| Crystal | Space group | Theory | Volume per atom [A^3/atom] |
|---|---|---|---|
| PbSnTeO6 | P-31c | DFT (r2SCAN) | 14.8 |